DFT results

[HISS + one-dimensional multiphonon theory with HSE06 coupling] cubic Y2O3 (Ia-3), Ni on Y's site, on the Y site with 6 O neighbours at a mean 2.28 Å, net spin 2 μB at charge -1 and 1 μB at charge -2, in a metastable form at charge -2 (remark: a lower electronic state was found; a real capture probably passes through an excited state; one vibration describes it poorly; other routes probably dominate; such values missed their lab check badly, and real capture can be far faster): σn(T = 300 K) for direct multiphonon capture of an electron at a defect of charge -1 = 4.7e-22 cm²